Compound & Symmetry & Method & Spectral extent of optical hyperbolicity [eV] & Average interband ε₂ between 800 and 2500 nm \\
\hline
Sr$_2$MgRh$_3$Zn$_4$ intermetallic & P$\bar{4}$m2 & DFT (r2SCAN) & 0.00 & 43 \\